La$_{3}$Th$_{2}$N$_{4}$H in Immm, #71
functional: r²SCAN
formation energy per atom: -1.42 eV atom⁻¹